amorphous SiO2 surface bearing 4.1 OH groups per nm², bis(ethylcyclopentadienyl)ruthenium adsorbed on a full inhibitor layer of butyltrihydroxysilane (bound by Si(nBu)(OH)3 + H* → SiC4H11O2* + H2O; 2.8 per nm²), less one molecule per cell,, supercell area of 1.45 nm² by rev-vdW-DF2//r²SCAN+rVV10 (remark: not checked against measurements; one patch of a glass that a learned potential made; the slab has a lower form) => molecular adsorption energy (negative if bound) -0.98 eV
clean W(110) surface, (cyclopentadienyl)trimethoxohafnium adsorbed on a full inhibitor layer of acetylacetone (enol) (bound by Hacac → C5H7O2* + ½ H2; 2.7 per nm²), supercell area of 1.48 nm² by r²SCAN+rVV10 (remark: not checked against measurements) => molecular adsorption energy (negative if bound) -0.66 eV
clean Mo(110) surface, Mo(CO)6 adsorbed on a full inhibitor layer of methanethiol (bound by MeSH → CH3S* + ½ H2; 7.8 per nm²), supercell area of 1.54 nm² by rev-vdW-DF2//r²SCAN+rVV10 (remark: not checked against measurements) => molecular adsorption energy (negative if bound) -0.38 eV
clean Ru(0001) surface, (cyclopentadienyl)tris(dimethylamido)hafnium adsorbed on a full inhibitor layer of hexanethiol (bound by HexSH → C6H13S* + ½ H2; 5.7 per nm²), less one molecule per cell,, supercell area of 1.57 nm² by optB88-vdW//r²SCAN+rVV10 (remark: not checked against measurements) => molecular adsorption energy (negative if bound) -0.99 eV
bare TiN(100), MoOCl4 adsorbed on a full inhibitor layer of ethanol (bound by EtOH → C2H5O* + ½ H2; 6.7 per nm²), 1.78 nm² cell by r²SCAN+rVV10 (remark: not checked against measurements; the adsorbed precursor is ionized, so this holds only at about one per cell) => molecular adsorption energy (negative if bound) -1.78 eV
a-Si3N4 with an areal density of 4.3 per nm² for NH2 and 4.3 per nm² for NH, tris(tert-butoxy)(hydroxy)silane adsorbed, supercell area of 1.16 nm² by optB88-vdW//r²SCAN+rVV10 (remark: not checked against measurements; crowded by its periodic images; one patch of a glass that a learned potential made; the slab has a lower form) => molecular adsorption energy (negative if bound) -1.69 eV
amorphous Al2O3 surface bearing 7.2 OH groups per nm², tetrakis(dimethylamido)hafnium adsorbed on a full inhibitor layer of acetic acid (bound by AcOH + OH* → C2H3O2* + H2O; 5.4 per nm²), less one molecule per cell,, supercell area of 1.11 nm² by r²SCAN+rVV10 (remark: not checked against measurements; one patch of a glass that a learned potential made; the reference layer relaxed to a lower form; the slab has a lower form) => molecular adsorption energy (negative if bound) -1.06 eV